Computed values

## near-interface V_Ga, fully strained (pseudomorphic) Al0.25Ga0.75N on GaN(0001), 1.0 Å deep in GaN from interface 1, the Ga-polar (0001) face of GaN in contact with Al0.25Ga0.75N, 4-fold N coordinated
hybrid DFT (HSE06) results
remark: one site in one model; a metastable level; a broken-symmetry spin state; this method missed its lab check
trap energy ET − EV for the +1/0 transition, with respect to the GaN valence band: 0.70 eV
conduction band minimum of GaN minus the (+1/0) charge transition level: 2.51 eV
trap energy ET − EV for the +1/0 transition, with respect to the Al0.25Ga0.75N valence band: 0.92 eV
conduction band minimum of Al0.25Ga0.75N minus the (+1/0) charge transition level: 2.79 eV

## Si-on-Ga substitution near the Si3N4/polar GaN interfaces, d = 0.8 Å into GaN, interface 1: Ga-polar GaN(0001)/Si3N4
hybrid DFT (HSE06) results
remark: one site in one model; one charge is only metastable; this method missed its lab check
trap energy ET − EV for the +1/0 transition, with respect to the GaN valence band: 3.62 eV
trap energy ET − EV for the 0/-1 transition, with respect to the GaN valence band: 3.77 eV

## interstitial O near the SiO2/GaN interfaces on both polar faces, 0.2 Å into the GaN from interface 1, the Ga face, (0001), of GaN against SiO2, bonded to 4 Ga at charge +2, bonded to 3 Ga at charge -2
hybrid DFT (HSE06) results
remark: one site in one model; includes a wider rearrangement of the stack; the defect moves or rebonds away from this site; its depth differs with its charge; this method missed its lab check
trap energy ET − EV for the +2/+1 transition, with respect to the GaN valence band: 0.98 eV
conduction band minimum of GaN minus the (+2/+1) charge transition level: 2.23 eV
thermodynamic charge-state transition energy (+2/+1) measured from the valence band top of amorphous SiO2: 2.02 eV
trap depth below the conduction band of amorphous SiO2, +2/+1 transition: 5.45 eV
trap energy ET − EV for the +1/0 transition, with respect to the GaN valence band: 1.35 eV
conduction band minimum of GaN minus the (+1/0) charge transition level: 1.86 eV

## an N vacancy with added H and F near the interface of Al2O3 on GaN(0001), 1.5 Å into the GaN from interface 1, the Ga face, (0001), of GaN against Al2O3
hybrid DFT (HSE06) results
remark: one site in one model; one charge is only metastable; this method missed its lab check
trap energy ET − EV for the +1/0 transition, with respect to the GaN valence band: 3.54 eV
trap energy ET − EV for the -1/-2 transition, with respect to the GaN valence band: 3.74 eV

## Ga vacancy near the HfO2/GaN(0001) interface, 6.1 Å deep in GaN from interface 1, the Ga-polar (0001) face of GaN in contact with HfO2, 4-fold N coordinated
TASK results
remark: one site in one model; a metastable level in HSE06; the defect moves or rebonds away from this site; a broken-symmetry spin state; the same calculation in HSE06 missed its lab check
trap energy ET − EV for the +2/+1 transition, with respect to the GaN valence band: 0.22 eV

## F-decorated V_N near the interface between Al2SiO5 and GaN(0001), d = 1.5 Å into GaN, interface 1: Ga-polar GaN(0001)/Al2SiO5
TASK results
remark: one site in one model; its depth differs with its charge; the same calculation in HSE06 missed its lab check
trap energy ET − EV for the +2/0 transition, with respect to the GaN valence band: 1.80 eV